Within ωB97M-V//r2SCAN+rVV10, an inhibitor layer of CF3COOH (bound by CF3COOH + OH* → C2O2F3* + H2O) on SiOCH model surface of methylated a-SiO2 (2.8 Si-CH3/nm², 1.4 OH/nm²) (A = 1.45 nm² per cell) (remark: r2SCAN+rVV10 missed its lab check on layers' densities and losses; another form might fill its gaps; one patch of a glass that a learned potential made; the slab may have a lower form; this layer may not form) is found to have a saturation packing density, limited by available sites or by a loss of over 0.5 eV in energy gain relative to the first molecule of 0.7 molecules per nm².
C2H4 adsorbate on Si(111) with a complete Si–CH3 termination layer (undissociated, 0.87 molecules/nm²) was studied in ωB97M-V//r2SCAN+rVV10 (remark: not checked against measurements; at best metastable, as a reacted form is lower in r2SCAN+rVV10), where its adsorption energy, defined as E(adsorbate/surface) − E(surface) − E(free adsorbate) equals -0.17 eV.